tetragonal WS<sub>3</sub> (space group #129) by HSEsol => atomic volume 29.5 Å3/atom